MoO2I adsorbate on the silicon-terminated (112) face of tetragonal-phase MoSi2
functional: rev-vdW-DF2
remark: the surface itself rearranges
shortest bond from adsorbate Mo to surface Si: 2.56 Å
shortest bond from adsorbate Mo to surface Mo: 3.28 Å
shortest bond from adsorbate O to surface Si: 1.68 Å
Mo-I bond length within the adsorbate: 2.77 Å
longest Mo-O bond length within the adsorbate: 1.94 Å